Mo (Im3̄m), substitutional Ru-Cl pair (both on Mo sites), 108-site supercell by PBEsol on rescaled r2SCAN geometries (remark: the same calculation in r2SCAN missed its lab check on indium's pairs in Cu and Ag) -> Eb of the most stable configuration found (Eb > 0 for attraction) 0.327 eV
Ru (P63/mmc), Mn-C pair (Mn on Ru's site and interstitial C), 96-site supercell by RPBE on rescaled r2SCAN geometries (remark: not checked against measurements; the functionals find different magnetic states) -> Eb of the most stable configuration found (Eb > 0 for attraction) 0.312 eV